Simulation summary

[HSE06 ΔSCF] amorphous Al2O3 film on amorphous InGaZnO4, Al atom (bonded to 5 O at 1.72 to 1.95 Å; 2.5 Å from the defect's centre; 3.3 Å into the amorphous Al2O3 from the interface) at an O vacancy with added S (charge +4; 5.3 Å into the amorphous Al2O3 from the interface) in a stack (remark: atoms' shifts narrowly missed their lab check; one small model of the interface; includes a wider rearrangement of the stack; atoms move off their sites; the frozen core made Al's shifts 12% off in test molecules): core-level shift (CLS) of Al 2p from its mean binding energy inside the pristine (defect-free) amorphous Al2O3 = 2.16 eV
[PBEsol ΔSCF on HSE06 geometries] amorphous Al2O3 film on amorphous InGa3Zn2O8, Al atom (bonded to 4 O at 1.76 to 1.88 Å and 1 N at 1.98 Å; bonded to the added N; 3.2 Å into the amorphous Al2O3 from the interface) at an O vacancy with added N (charge +5; 5.0 Å into the amorphous Al2O3 from the interface) in a stack (remark: atoms' shifts narrowly missed their lab check; one small model of the interface; includes a wider rearrangement of the stack; atoms move off their sites; the frozen core made Al's shifts 12% off in test molecules): core-level shift (CLS) of Al 2p from its mean binding energy inside the pristine (defect-free) amorphous Al2O3 = 1.20 eV, initial-state contribution to the Al 2p core-level shift relative to the mean line position inside defect-free amorphous Al2O3 = 1.30 eV, screening contribution to the Al 2p binding-energy shift with respect to the average inside the a-Al2O3 without the defect = -0.10 eV
[r2SCAN ΔSCF on HSE06 geometries] As-terminated In0.5Ga0.5As(001)/Al2O3 heterostructure, Al atom (bonded to 5 O at 1.84 to 2.21 Å and 1 As at 2.59 Å; bonded to the added O; 1.3 Å into the amorphous Al2O3 from the interface) at an As dangling bond (backed by one Al, one Ga and one In) with added OH (charge -2; 0.1 Å into the In0.5Ga0.5As from the interface) in a stack (remark: atoms' shifts narrowly missed their lab check; one small model of the interface; the alloy is an ordered stand-in; the passivant doesn't stay bonded at the defect; the defect has rebonded away from its first site; the frozen core made Al's shifts 12% off in test molecules): core-level shift (CLS) of Al 2p from its mean binding energy inside the pristine (defect-free) amorphous Al2O3 = -1.06 eV
[HSE06 ΔSCF on r2SCAN geometries] AlN, C–Sc complex (CN–ScAl), charge +3, atom: Al with 4 N at 1.81 to 2.34 Å and 1 C at 2.00 Å, 2.0 Å from the defect (remark: such values missed their lab check, which had only other elements; an unsure alignment): EB(Al 2p) − EB(Al 2p, perfect crystal) = 1.67 eV